tetragonal Fe6Si2N (I4/mmm, tetragonal) by DFT (r2SCAN) => calculated band gap 0.0 eV